Calculated properties

1. Mo4FeCo3Si4 (space group Pm): r²SCAN modulus of rigidity 155 GPa, Young's modulus E 387 GPa